MgAl7 (space group R-3m) by GGA-PBEsol -> average volume per atom 17 Å^3/atom
FeSb2, thin (001)-oriented layer, ~8 Å thick, outermost Fe replaced by Co by AM05 -> D(E) averaged from about 0.2 eV below to about 0.2 eV above EF 1.026 states/eV per atom, degree of spin polarisation around EF -35.04 %, largest single-site spin moment (m_max) 1.482 Bohr magnetons
rock salt YbS(001) slab (space group Fm-3m), d_slab = 17.0 Å by SCAN (remark: doubtful: it includes the strain energy of another functional's geometry) -> surface energy 0.6 J m-2
ordered AlP0.75As0.25 (space group R3m), point defect Te_{P} (site 2 of 3), 1 out of 12 by DFT-LDA (remark: doubtful: it includes the strain energy of another functional's geometry) -> substitutional energy 1.4 eV
SrMn2O4 (space group C2/c), point defect Zn_{Mn} (site 1 of 2), 1 out of 8 by r²SCAN -> total magnetic moment per cell 3.001 Bohr magnetons, largest single-site spin moment (m_max) 3.107 Bohr magnetons
NbSSe (space group P63mc), 2D sheet, 2L by PW91 -> D(E) averaged from about 0.2 eV below to about 0.2 eV above EF 0.907 states/eV per atom
pyrite-type OsSe2 by GGA-PBE (remark: doubtful) -> D(E) averaged from about 0.4 eV below to about 0.4 eV above EF 0.082 states/eV per atom
In3Ga3Se4Te2 (space group Cm), 2D sheet, 2L by DFT-LDA (remark: doubtful) -> E_vac − E_CBM 4.6 eV
Al4N3P (space group P3m1) by r²SCAN -> D(E) averaged from about 0.2 eV below to about 0.2 eV above EF 0.035 states/eV per atom
AgAlCl4 (space group C2/m) by PET-OMat-S+D3(BJ) (machine-learned potential) -> K0 21 GPa
HfZrGe2O8 (space group C2), Ga substituting for Ge (site 1 of 2), 1 in 4 by r²SCAN -> substitutional energy 1.7 eV
ordered ZnS0.5Se0.5 (space group R3m), point defect V_{Se}^{×}, 28-atom simulation cell by GGA-PBEsol -> average outward displacement of the defect's nearest neighbors -0.313 Å, maximum displacement of a host atom from its unrelaxed position 0.615 Å